Simulation summary

compound & system & method & remark & E$_a$(molecular desorption, 250 °C) in the Arrhenius rate law [eV] & 150 °C rate constant for desorption as the intact molecule, as log10(k/s⁻¹) & 250 °C rate constant for desorption as the intact molecule, as log10(k/s⁻¹) \\
\hline
a-SiO$_2$ with a Si-CH$_3$ coverage of 4.1 nm⁻² & methoxo(methyl)bis(methylcyclopentadienyl)hafnium adsorbed, 1.45 nm² periodic slab model & transition-state theory on rev-vdW-DF2//r2SCAN+rVV10 & not checked against measurements; one patch of a glass that a learned potential made; the slab may have a lower form & 0.55 & 11.7 & 13.0 \\